Formula	System	Theory	Remark	Result
regular Si-Si bond with added OH near the interface of nitrided SiO2 on Si(001)	1.2 Å into the Si from interface 1	HSE06	one site in one model; a lower structure may be missing; its rebonding leaves an atom further out short of a bond; the defect moves or rebonds away from this site; not checked against measurements	EB vs. free OH radical, positive if bound, constant charge 0 2.51 eV
an N vacancy with added OH near the interface of Si3N4 on the polar faces of GaN	1.4 Å into the GaN from interface 1, the Ga face, (0001), of GaN against Si3N4	HISS	one site in one model; a lower state of another sort isn't counted; the passivant doesn't stay bonded at the defect; not checked against measurements	E_bind (> 0 for bound) with respect to free OH•, EF at CBM(GaN) 5.35 eV
Al dangling bond (backed by three N) with added OH near the interface of Si3N4 on the polar faces of Al0.25Ga0.75N	0.7 Å into the Al0.25Ga0.75N from interface 1, the metal face, (0001), of Al0.25Ga0.75N against Si3N4	r2SCAN	one site in one model; the site was built around H, so may be tight; a lower structure may be missing; its depth differs with its charge; not checked against measurements	EB vs. free OH radical, positive if bound, constant charge 0 5.53 eV; Eb (positive = bound) vs. free OH radical, EF = E_VBM of Al0.25Ga0.75N 3.01 eV; binding energy of OH relative to the free radical (positive = bound), Fermi energy at the Al0.25Ga0.75N gap centre 4.46 eV; E_bind (> 0 for bound) with respect to free OH•, EF at CBM(Al0.25Ga0.75N) 5.53 eV